Formula  Space group  Case  lab value  Method  Result
Ca2Mg3ZnN4  P-3m1  -  -  r2SCAN  cell volume per atom 12.9 Å^3/atom
Ga4Si (100)  F-43m  -  -  r2SCAN+rVV10  E_surf 0.88 J/m2
LiIr2Zn  P-3m1  -  -  r2SCAN  calculated bandgap 0.00 eV
Ti4Rh2Ga16H  I4mm  without spin polarization  -  r2SCAN  formation energy per atom -0.34 eV per atom
AlAsO4 (aluminium arsenate)  R32  -  AlAsO4 (alarsite, P3121): density = 3.32 g/cm³  r2SCAN  density 2.64 g cm⁻³; energy above the convex hull of competing phases 103 meV/atom; cohesive energy of the solid 5.04 eV per atom
Cu2ScAlO4 (111)  C2/m  -  -  HSE06, with the vacuum from r2SCAN  ionization energy (HSE06) 5.25 eV; electron affinity χ calculated with HSE06 1.89 eV
Na3Y8Ir9  P4/mmm  -  -  r2SCAN+rVV10  formation energy per atom -0.58 eV per atom
Ba2ScGaO5  Imma  -  -  a learned potential, harmonic, on a structure that the potential relaxed and DFT didn't  wavenumber of the lowest-lying q = 0 optical phonon computed with an ML potential (negative for an unstable mode) 75 cm⁻¹; highest zone-centre mode wavenumber from an ML force field neglecting LO/TO splitting 838 cm⁻¹; minimum phonon frequency over cell-doubling q-points with a machine-learned interatomic potential (negative values denote imaginary frequencies) 55 cm⁻¹; MLIP minimum phonon frequency ω_min (negative if imaginary, otherwise 0) 0 cm⁻¹; MLIP maximum phonon frequency 847 cm⁻¹; average vibrational frequency calculated with a machine-learned force field 300 cm⁻¹